Simulation summary

Ag6Al6LaY2 in Fmmm was studied in r2SCAN+D3(BJ)-ATM (remark: doubtful: it includes the strain energy of another functional's geometry), where its E_mix (ref. YAg2Al2 and LaAg2Al2, both I4/mmm) equals 0.292 meV per atom.